First-principles data

compound; system; functional; remark; Bader charge of the reacting Al atom at the transition state [e]; Bader charge of the reacting O atom at the transition state [e]; Bader charge of the reacting S atom at the transition state [e]; Bader charge of the reacting H atom at the transition state [e]
a-Al2O3 (7.2 OH/nm²); "reaction PhSH → SPh* + H* (by S-H scission; PhSH = benzenethiol), 1.11 nm² cell"; r²SCAN+rVV10; "one patch of a glass that a learned potential made; the slab has a lower form"; 2.58; -1.58; -0.47; 0.44